Compound  Case  Theory  Mean length of the stretching bonds [Å]  Cartesian force constant between the bond's two atoms (along the bond) [eV/Å²]
hydroxylated α-cristobalite SiO2(101) (single silanols, 4.9 OH/nm²)  band of the antisymmetric Si-C stretch of CH3 bonded to Si (mixed with the motion of the slab's own bonds; rock of CH3 bonded to Si; 2 modes per cell) at the reacting site before the step O-SiMe3* + HfCl4 → O-HfCl3* + SiMe3Cl (earlier: SiMe3(NMe2) binds at O-H and loses NMe2 as HNMe2), 1.6 nm² cell  r2SCAN+rVV10  1.859  15.3